When ScFeSi [Pnma] is calculated with DFT-r2SCAN, the net moment is 0.00 μB/atom.

When KTlS [P2<sub>1</sub>/m] is calculated with r2SCAN+rVV10, the volume is 30.7 Å³/atom.

We ran r2SCAN+U+rVV10 on Cs2CaNiCl6 [R-3m] and found that its electrons per atom (filled shells, Cs 5p) is 6.0, its band centre from the valence band top (filled shells, Cs 5p) is -6.05 eV, its electrons per atom (filled shells, Ni 3d) is 8.2, its band centre from the valence band top (filled shells, Ni 3d) is -2.95 eV, its electrons per atom (filled shells, Cl 3p) is 5.7 and its band centre from the valence band top (filled shells, Cl 3p) is -1.37 eV.

When C<sub>16</sub>H<sub>17</sub>ClN<sub>2</sub>O<sub>3</sub> [P-1] is calculated with r2SCAN+rVV10, the mean Bader basin volume (C) is 9.4 Å³, the mean Bader basin volume (H) is 5.6 Å³, the mean Bader basin volume (O) is 16.2 Å³, the mean Bader basin volume (N) is 13.3 Å³ and the mean Bader basin volume (Cl) is 29.7 Å³.